monoclinic HfO2, N at an interstitial site next to N at an interstitial site (N_i–N_i), charge -1, spin 1/2, about Ci symmetry, nucleus: Hf with 7 O at 2.09 to 2.35 Å and 2 N at 2.12 to 2.82 Å, 2.12 Å from the atom with the most spin, mean of 2 alike | PBEsol on HSE06 geometries (remark: hardly checked against measurements for such a metal; the orbital term is left out, and may be large; the isotropic part lacks core polarization) | isotropic hyperfine coupling constant of ¹⁷⁷Hf 101 MHz | axial part (A∥ − A_iso)/2 of the ¹⁷⁷Hf hyperfine tensor 11.2 MHz